First-principles data

Compound  System  Functional  Remark  Ionization potential (IP) [eV]
PbSe  sheet  DFT-LDA  doubtful  6.44
MoTe$_{2}$  sheet, biaxial strain ε$_{∥}$ = +4%  DFT-LDA  -  5.34
HfSnSe$_{2}$S$_{2}$  sheet, uniaxially strained in-plane by +0.8%, normal to a shortest lattice vector  hybrid DFT (HSE06)  doubtful  6.49
NiCl$_{2}$  sheet, biaxial strain ε$_{∥}$ = -1.2%  DFT (PBE)  -  6.63
GaTe  sheet, -0.75% biaxial strain in its plane  DFT (PBE)  -  5.33
ordered ZrSe$_{1.5}$S$_{0.5}$  sheet, biaxial strain ε$_{∥}$ = -1.5%  DFT (PBEsol)  -  5.51
WMoS3Se  sheet, -0.8% uniaxial strain in its plane, at right angles to a shortest lattice vector  DFT (r2SCAN)  doubtful  6.06
AlIn$_{4}$GaTe$_{3}$Se$_{3}$  sheet, biaxial strain ε$_{∥}$ = -0.75%  DFT (PBEsol)  doubtful  5.59
CaHI  sheet  PBE+SOC  -  6.23
ordered AlSe$_{0.5}$S$_{0.5}$  sheet  r2SCAN+D3(BJ)  -  6.21
GeTe  sheet  DFT (PBE)  -  4.24
VOCl  sheet, biaxial strain ε$_{∥}$ = +2%  DFT (r2SCAN)  -  5.89